DFT results

Pd2NiAu [P4/mmm]
functional: EAM (force field)
remark: without LO-TO splitting
ω_max(Γ): 226 1/cm

WMoSSe3 [Pmc2_1]
functional: rVV10
remark: without LO-TO splitting
ω_max(Γ): 383 1/cm

Pd8AgTe2 [C2/m]
functional: PET-MAD-S 1.6 (machine-learned potential)
remark: without LO-TO splitting
ω_max(Γ): 206 1/cm

Mg6In8Ga [R-3]
functional: PET-MAD-S 1.6 (machine-learned potential)
remark: without LO-TO splitting
ω_max(Γ): 260 1/cm

ordered K0.6Na0.4I [Immm]
functional: PET-OMAD-S (machine-learned potential)
remark: without LO-TO splitting
ω_max(Γ): 137 1/cm

Nb4ZnSnC2 [P-6m2]
functional: DFT-PBEsol
remark: without LO-TO splitting
ω_max(Γ): 656 1/cm

CdZn2S2Te [P3m1]
functional: Stillinger-Weber (force field)
remark: without LO-TO splitting
ω_max(Γ): 425 1/cm

CuInSn [P4_2/mmc]
functional: DFT-PBEsol
remark: without LO-TO splitting
ω_max(Γ): 170 1/cm

Au3In4Sn2 [I-4m2]
functional: PET-OMat-S (machine-learned potential)
remark: without LO-TO splitting
ω_max(Γ): 129 1/cm

LaIr2In2 [I4/mmm]
functional: PET-MAD-S 1.6 (machine-learned potential)
remark: without LO-TO splitting
ω_max(Γ): 195 1/cm

BaCaNi4Ge2 [P-6m2]
functional: PET-OMat-S (machine-learned potential)
remark: without LO-TO splitting
ω_max(Γ): 253 1/cm

TiCu2 [P6_3/mmc]
functional: EAM (force field)
remark: without LO-TO splitting
ω_max(Γ): 358 1/cm

Hf6AuAs2 [P-62m]
functional: MACE-MPA-0 (machine-learned potential)
remark: without LO-TO splitting
ω_max(Γ): 179 1/cm

ordered In2S1.5Se1.5 [C2]
functional: DFT-PBEsol
remark: without LO-TO splitting
ω_max(Γ): 295 1/cm

ScRu2Ga2 [P4/mbm]
functional: DFT-PBEsol
remark: without LO-TO splitting
ω_max(Γ): 301 1/cm

LaRuPdSi2 [I-4m2]
functional: PET-MAD-S 1.6 (machine-learned potential)
remark: without LO-TO splitting
ω_max(Γ): 321 1/cm